PBEsol gives hexagonal chromium nickel antimonide (CrNiSb) (space group P-62m) ((0001) in-plane biaxial strain of +0.5%) a magnetic moment of 1.04 μB/atom.